First-principles data

At the r2SCAN+U shifted to the HSE06 gap level, monoclinic VS3O9 in No. 9 shows a n at 589 nm of 0.53.
At the r²SCAN level, tetragonal GdIrSi3 in No. 107 shows a size of the Ir NMR quadrupolar coupling CQ of 203 MHz and a position of the highest-frequency peak in the iridium NQR spectrum of 101 MHz.
At the r²SCAN level, orthorhombic BaAuGa2Sn in No. 44 shows a size of the Au NMR quadrupolar coupling CQ of 98.0 MHz and a position of the highest-frequency peak in the gold NQR spectrum of 55.1 MHz.
At the r²SCAN level, orthorhombic CaPtSn2 in No. 63 shows a platinum electric field gradient (Vzz) of -6.20 ×10²¹ V/m² and a (Vxx − Vyy)/Vzz at the Pt site of 0.43.
According to r2SCAN + SOC, monoclinic AgFeO2 (silver ferrite) in No. 15 has a m_orb(Fe) for M ∥ [1 0 0.53] of 0.019 μB and a Fe orbital moment for magnetization along the b axis of 0.016 μB.
At the r2SCAN + SOC level, CoNi4Cu5 in C2/m shows a m_orb(Co) for M ∥ [−0.85 0 1] of 0.072 μB.
At the HSE level, monoclinic Cs2N2F in No. 12 shows a calculated lowest direct bandgap of 1.46 eV.
At the r2SCAN+rVV10 level, trigonal KHgSbBr6 in No. 149 shows a mercury electric field gradient (Vzz) of -0.026 ×10²¹ V/m² and a (Vxx − Vyy)/Vzz at the Hg site of 0.00.
At the r²SCAN level, tetragonal Ba2PtCu3Sb4 in No. 115 shows a platinum electric field gradient (Vzz) of 1.37 ×10²¹ V/m² and a (Vxx − Vyy)/Vzz at the Pt site of 0.00.
According to r²SCAN, Co3Ni2Ir3 in C2/m has a (Vxx − Vyy)/Vzz at the Ni site of 0.04.
According to GW (G0W0@r2SCAN), tetragonal AgCuAl2Se4 in No. 121 has a calculated lowest direct bandgap of 2.02 eV, a calculated band gap including spin-orbit coupling of 1.98 eV and a calculated min. direct gap (incl. SOC) of 1.98 eV.
According to r2SCAN+U+rVV10, triclinic TlHg2MnCl8 in No. 2 has a manganese electric field gradient (Vzz) of 0.92 ×10²¹ V/m², a (Vxx − Vyy)/Vzz at the Mn site of 0.83, a size of the Mn NMR quadrupolar coupling CQ of 7.38 MHz and a position of the highest-frequency peak in the manganese NQR spectrum of 2.01 MHz.